Computed values

Calculations on monoclinic AgI$_3$ [#5] with r2SCAN with spin-orbit coupling yield a spin splitting at the valence edge in r2SCAN of 227 meV, a spin splitting at the conduction edge in r2SCAN of 35 meV and a valley splitting of the valence edge in r2SCAN of 227 meV.